First-principles data

Task: estimate the r2SCAN+rVV10 result for a substrate-free ZrO2 film 6 cation layers thick, cut parallel to the (001) plane of the antipolar Pbca crystal (indexed with a = 10.1 Å, b = 5.3 Å, c = 5.1 Å, clean slab biaxially strained by +3%) (remark: not checked against measurements; it may have no barrier to the lower form; only metastable).
Answer: surface stress along the cell's 5.42 Å edge (positive if tensile) -3.21 N/m, surface stress perpendicular to the cell's 5.42 Å edge (positive if tensile) -4.96 N/m and magnitude of the shear surface stress along the cell's 5.42 Å edge 0.53 N/m